First-principles data

r2SCAN on r2SCAN+rVV10 geometries predicts that an O atom (bonded to C and Si) of intact adsorbed Si(nPr)(OMe)3 on amorphous SiO2 after drying, with 1.4 free OH/nm² and exposed, strained Si centers (coverage = 0.69/nm2) (remark: one small patch, and a learned potential made the glass; the surface is metastable, as it has a lower form) has a Bader charge of O (ground state) of -1.39 e, a Bader charge of O (with the core hole, counting its charge) of -0.78 e and an adsorbate's gain of Bader electrons with the core hole (which overstates the charge transfer) of 0.10.